corundum-type indium(III) sulfide, Ge atom occupying an In lattice site (Ge$_{In}$), substituted fraction x = 1/12
functional: LDA
remark: doubtful: the moment doesn't fit the electron count, so bands are partly filled on this k-mesh
theoretical energy gap between occupied and unoccupied states: 0.000 eV

Sc3C2F (P-3m1), (11-20) surface, 9.9 Å film
functional: vdW-DF2
remark: doubtful: it includes the strain energy of another functional's geometry
surface energy σ: 2.1 J/m²

As3 Ga1 Ti2 (#187), neutral interstitial Ga (Ga$_{i}$), 24-atom host supercell
functional: PBEsol
remark: doubtful: the cells may differ in a second way, such as a distortion that only some of them made, so their differences needn't come from the stated change
maximum change in position of a host atom: 2.001 Å

zinc metastannate (100) surface (#12), 12.6 Å thick layer
functional: HSE06@PBE
EA: 5.3 eV

Fe2CoNi (Cm), (010) surface, 6.3 Å film
functional: LDA
vacuum work function: 4.3 eV

lanthanum yttrium oxide (010) surface (#11), 3.7 Å thick layer
functional: HSE06@PBE
theoretical E$_g$: 4.5 eV

Al2 Cu1 (#164), neutral missing Cu atom (v$_{Cu}$), 27-atom supercell, Cu-rich conditions
functional: PET-OMAD-S (machine-learned potential)
ΔE$_f$: 0.7 eV

scheelite lanthanum niobate (001) surface, 11.5 Å thick layer
functional: PBEsol
average nearest-neighbor distance ⟨d$_{NN}$⟩: 1.953 Å
height difference between the highest and lowest nuclei in the film: 10.37 Å
minimum atomic pair distance r$_{min}$: 1.822 Å

rhombohedral trinickel disulfide (10$\bar{1}$1) surface, 12.0 Å thick layer
functional: MACE-MPA-0 (machine-learned potential)
surface energy σ: 0.7 J/m²

Ga2Al3As5 (Imm2), (100) surface, 6.1 Å film
functional: PBE
ionization energy: 5.2 eV

α-MgPd$_3$ (#139), Cd atom occupying a Pd lattice site (Cd$_{Pd}$) (site 1 of 3), 16.7% Cd-doped
functional: PBE+SOC
DOS within ~0.4 eV of E$_F$: 0.326 states/eV per atom

perovskite lanthanum titanium trioxide (001) surface (#62), 8.3 Å thick layer
functional: PBE
vacuum work function: 2.3 eV

Pb3Ge8C (Pm)
functional: r2SCAN
DOS within ~0.4 eV of E$_F$: 0.272 states/eV per atom

zinc-blende SiGe (110) surface (#216), film thickness: 17.8 Å, termination: H
functional: r2SCAN
ionization energy: 4.5 eV

Al1 In2 N6 Sc3 (#8)
functional: optB86b-vdW
remark: doubtful: it includes the strain energy of another functional's geometry
heat of formation: -1.2 eV per atom

Al3 Ga5 S4 Se2 Te2 (#1)
functional: PBE
heat of formation: -0.6 eV per atom